Computed values

compound, space group, system, theory, remark, result
Re adatom on a free-standing 1H-NbS2 monolayer containing a single top-layer S vacancy, -, most stable binding configuration, rev-vdW-DF2, -, out-of-plane position relative to the sheet centre plane 1.13 Å; electrons lost by Re according to Bader charge analysis 0.28 e; atomic moment of rhenium by Hirshfeld analysis 0.00 Bohr magnetons; net spin magnetization 0.0 Bohr magnetons; shortest Re–S interatomic distance 2.38 Å; shortest Re–Nb interatomic distance 2.51 Å
beta-Ga2O3, -, "point defect Mn_Ga, charge -1, spin 5/2, on the Ga site with 6 O at a mean 2.00 Å, about Cs symmetry, nucleus: O with 2 Ga at 1.80 to 1.89 Å and 1 Mn at 2.09 Å, 2.09 Å from the atom with the most spin, mean of 2 alike", r²SCAN on HSE06 geometries, -, oxygen-17 quadrupole coupling constant (QCC) -4.63 MHz; integrated spin magnetization in the atom's Voronoi volume 0.066 electrons
zinc blende GaP, -, "Ar_i diffusion, path: the lowest for long-range travel, charge 0", DFT (PBEsol), not checked against measurements, "lowest eigenvalue of the saddle-point elastic dipole tensor relative to the orientation-averaged ground state (positive for lattice expansion) -3.8 eV; ΔP2 (ΔP1 ≤ ΔP2 ≤ ΔP3), principal values of the saddle-point elastic dipole minus the orientation-averaged ground-state dipole, positive = expansive -2.5 eV; largest principal value of the saddle-point elastic dipole tensor relative to the orientationally averaged ground-state dipole tensor (positive for lattice expansion) 10.5 eV"
"Y-doped wurtzite AlN with Y on 8.33% of cation sites, filling adjacent (0001) planes one after another", -, "stress-free conditions, Al44Y4N48 computational cell, concerted polarization reversal of the whole cell via the layered hexagonal geometry", DFT (LDA), -, spontaneous polarization Ps (half the switched charge along c) 129.9 μC/cm²
Au, "Fm-3m, no. 225", "F interstitial at the 60° 1/2⟨110⟩ dislocation, Burgers vector b = 1/2⟨110⟩, ξ = ⟨110⟩, glide on (111), linear defect density of 1 per 8.7 Å", RPBE on PBEsol geometries, the same calculation in r2SCAN missed its lab check in other metals, binding energy to the dislocation (positive = attractive) 0.83 eV
alpha-quartz GeO2, P3121, "Hf on Ge's site next to N on O's site, charge +1, spin 1, about C1 symmetry, nucleus: O with 2 Ge at 1.73 to 1.74 Å, 2.7 Å from the atom with the most spin", r²SCAN on HSE06 geometries, in a test radical the isotropic part was over 25% off the all-electron value, a_iso(¹⁷O) -9.80 MHz; A_dip(¹⁷O) (A∥ = A_iso + 2A_dip) -2.28 MHz
"lone vanadium atom on a free-standing one-layer 1T-SnS2 membrane with two S vacancies, one in each face and as near each other as possible", -, most stable binding configuration, r²SCAN+rVV10, the spin state depends on the k-mesh; a lower state that displaces an atom of the sheet isn't counted, atomic moment of vanadium by Hirshfeld analysis 1.87 Bohr magnetons; net spin magnetization 3 Bohr magnetons
Be solute at the Σ5(310)[001] STGB in fcc Cu, -, A = 0.81 nm² per solute, DFT (r2SCAN), not checked against measurements, "E_seg^FS (substitutional site in bulk Cu → most stable site on either fracture surface, negative = bound) -0.05 eV"
BAs (F-43m) at 3.12% C occupancy of the As site (1.1×10²¹ C atoms per cm³), -, "neutral dopants on a regular lattice, r2SCAN cell of the dopant-free crystal, SOC off", HSE06 on r²SCAN geometries, not checked against measurements, Fermi level position below the valence band maximum 0.377 eV; E_CBM − EF 2.163 eV
clean (111) surface of platinum, -, "N atom (in C6H18N3Si; bonded to 2 C and Si, and to Pt of the surface; one of 2 alike) of reacted SiH(NMe2)3 (split into C6H18N3Si (on Pt) and H (on Pt)), surface coverage 0.94 nm⁻²", RPBE ΔSCF on r²SCAN+rVV10 geometries, "its lab check passed, but had no case like this; other products may be lower", "N 1s BE (vs. EF, one-point calibration to experiment) 399.00 eV"
monocation [Sn(C3H3O4)(H2O)3]⁺ in water solution, -, "distorted seesaw, singlet, ligand bound by 1 carboxyl O, protonated at carboxyl O; ligand, in any protonation state: malonate", ωB97M-V/SMD//B3LYP-D4 with no outer waters, -, Wiberg bond order of the Sn–O(carboxyl) bond 0.39; min. Sn–O(aqua) Wiberg bond order (WBO) 0.21; largest Sn–O(water) Wiberg bond index 0.38
the reaction CHCHCHCHCH* → CHCHCCHCH* + H* on Co/Si-terminated CoSi2(110), -, -, rev-vdW-DF2, this method missed its lab check, activation energy from the adsorbed reactant 0.56 eV
gas-phase ion-pair formation e⁻ + MoO2H(iPr-amd) → MoO2(iPr-amd)⁺ + H⁻ + e⁻, -, "iPr-amd: N,N'-diisopropylacetamidinato", B2GP-PLYP-D3(BJ)//ωB97X-D3(BJ), not checked against measurements, thermodynamic threshold (T = 0 K) 8.81 eV
α-cristobalite SiO2(101) with 4.9 single silanols per nm², -, "those unreacted O-H bonds that were held in place (4 per cell) around the step O-H* + SiMe2(NMe2)2 → O-SiMe2(NMe2)* + HNMe2, 1.6 nm² cell", finite-field PBEsol, not checked against measurements; the product may have lower forms; each bond is taken as a local mode, "ΣI_IR of their stretches (after the step, E ∥ surface normal) 19 km/mol"
PtAl2, Fm-3m, "fluorite-type structure, under a constant hydrostatic tension of 2 GPa, in tension along [111], other stresses relaxed, stress and strain counted from the hydrostatic state", DFT (r2SCAN), past the first instability in r2SCAN, d(Pt–Al) of the most stretched bond at tensile strain ε = 17.5% 2.857 Å; d(Pt–Al) of the most stretched bond at tensile strain ε = 20% 2.916 Å; d(Pt–Al) of the most stretched bond at tensile strain ε = 22.5% 2.980 Å; d(Pt–Al) of the most stretched bond at tensile strain ε = 25% 3.051 Å; d(Pt–Al) of the most stretched bond at tensile strain ε = 27.5% 3.129 Å; d(Pt–Al) of the most stretched bond at tensile strain ε = 30% 3.214 Å
hydrogenated amorphous silicon (a-Si:H) containing 10% hydrogen (H12Si108 supercell), -, "reaction Si-H + NH3 → Si-NH2 + H2 of one molecule with one Si-H bond, search over bonds of this kind, lowest result", PBE0-D3(BJ) on r²SCAN+rVV10 geometries, "barely checked against measurements; a learned potential made the glass; some cells of the glass have a lower form; probably about 0.2 eV too low, to judge by coupled cluster on molecules", ETS (vs. free gas + empty glass) 0.54 eV